Simulation summary

Crystal, Space group, System, Theory, Remark, Result
Cl6NS2Sb, "Immm, No. 71", at 2 GPa, rev-vdW-DF2, -, theoretical band gap 0.9 eV
Rb2CuAuCl2Br4, I4/mmm, at 1 GPa, HSE06, doubtful: two programs disagree under PBEsol, shortest distance from Au to its first shell of neighbours 2.457 Å; longest distance from Au to its first shell of neighbours 2.457 Å
B3In4P7, "Imm2, No. 44", at 6 GPa, PET-OMat-S (machine-learned potential), -, volume 18 Å³ per atom
C2H8ClN5O, "P-1, No. 2", "-4.5% uniaxial strain along [001], other dimensions held", r2SCAN+D4, doubtful, electron effective mass 4.75 electron masses
AuIn2Sc3, "P4/mmm, No. 123", -, SOGGA, -, bulk modulus 86 GPa
InTi5, "Cmmm, No. 65", -, MS-PBEl, -, density of states within about 0.2 eV of the Fermi level 1.314 states/eV per atom
FePd3Pt3, "Cm, No. 8", -, PBEsol, -, density of states within about 0.2 eV of the Fermi level 1.196 states/eV per atom; spin polarisation near the Fermi level -11.20 %; largest spin moment on one atom 3.170 μB
S2Se2VW, "P3m1, No. 156", -, rev-vdW-DF2, -, density of states within about 0.2 eV of the Fermi level 0.542 states/eV per atom
Rb3SF, Pm-3m, -, r2SCAN, -, volume 30 Å³ per atom
Al5Co, "P4/mmm, No. 123", on the lattice of AgAl5, PBEsol, -, bulk modulus 59 GPa
monoclinic AgS2Sb, "C2/c, No. 15", started as C2/c, r2SCAN, -, shortest distance from Ag to another atom 2.389 Å
Mg6O8Ti, "Fm-3m, No. 225", "+2% uniaxial strain along [001], other dimensions held", PET-OMAD-S (machine-learned potential), -, "energy relative to the unstrained cell 2.867 meV/atom; uniaxial stress, positive in tension 4.432 GPa"
MoSe2, "C2/m, No. 12", -, LDA, -, volume 20 Å³ per atom
CO14, R-3m, -, rVV10, -, electron effective mass 1.61 electron masses
Bi2KNbO6, "R3, No. 146", -, LAK, -, median energy of the optical transitions 6.305 eV
N3NbTaV, "P3m1, No. 156", -, PBEsol, -, density of states within about 0.2 eV of the Fermi level 0.594 states/eV per atom
Ba5Ga, "P4/mmm, No. 123", -, PBEsol+D3(BJ), -, density of states within about 0.2 eV of the Fermi level 1.460 states/eV per atom
Ni7Ta, "P-6m2, No. 187", -, PBEsol+DMFT, -, largest lasting moment of a d shell in the paramagnet 0.295 μB; largest instantaneous moment of a d shell 1.045 μB; mass enhancement of the quasiparticles 1.722
chalcopyrite MgSiAs2, I-42d, +2.25% shear strain between [100] and [001], PBEsol+D3(BJ), -, median energy of the optical transitions 3.969 eV; energy relative to the unstrained cell 1.481 meV/atom; shear stress 0.936 GPa
AlCuMg2Se4, "I-42m, No. 121", -, PBEsol, -, electron effective mass 0.15 electron masses
Pb4SSe2Te, "Imma, No. 74", Imma order with 62% unlike pairs, LAK, -, theoretical band gap 0.7 eV
AuCs4O2RbTe, "P4/mmm, No. 123", -, HSE06, doubtful, hole mass (harmonic mean over directions) 1.845 m_e
B20 CrGe, P213, -, rev-vdW-DF2, -, density of states within about 0.2 eV of the Fermi level 1.011 states/eV per atom; spin polarisation near the Fermi level 25.80 %; largest spin moment on one atom 0.726 μB
F6SrV, "R-3m, No. 166", spins alternating (10-10) planes, r2SCAN, -, largest spin moment on one atom 0.960 μB
Hf2N5NbTi2, "R-3m, No. 166", -, PBEsol, -, formation energy -1.7 eV per atom
HfSSe2TeZr, "Pm, No. 6", -1.5% biaxial strain in the (100) plane, r2SCAN+D3(BJ), -, volume 26 Å³ per atom
As2AuIn3Se2, "P-4m2, No. 115", -, PBEsol+D3(BJ), doubtful: it includes the strain energy of another functional's geometry, formation energy -0.1 eV per atom
BaPRu2Si, "I4mm, No. 107", -, HSE06, -, density of states within about 0.2 eV of the Fermi level 0.319 states/eV per atom; shear modulus (Hill average) 62.76 GPa; Young's modulus (Hill average) 149.5 GPa; elastic constant C11 226.5 GPa; elastic constant C12 76.11 GPa; elastic constant C13 37.06 GPa
Cr2S3Se, "P3m1, No. 156", +0.5% biaxial strain in the (0001) plane, optB88-vdW, -, volume 17 Å³ per atom
Sn3PbTe4, Pm-3m, at 3 GPa, HSE06, -, volume 31 Å³ per atom
TiTaIrRu5, Pmm2, -, PBEsol, -, volume 14 Å³ per atom
HgMg2O3, "P2/m, No. 10", -, PBEsol, -, volume 11 Å³ per atom